When an O atom (bonded to 4 In; 3.57 Å from the defect) at an O vacancy holding one H (charge -1; as H on metal; the missing O was bonded to 1 In and 2 Zn; nearest metals Zn at 1.2 Å, In at 1.9 Å, Zn at 2.1 Å, Ga at 3.1 Å and Zn at 3.7 Å) in amorphous InGaZnO4 of low density (5.53 g/cm³) is calculated with HSE06 on r2SCAN geometries (remark: such values missed their lab check; a learned potential made the glass; metals trap two of the electrons, and in HSE06 such forms are almost never as stable as charge +1; includes a lasting rearrangement of the glass), the quadrupole coupling C_Q of ¹⁷O is -3.52 MHz.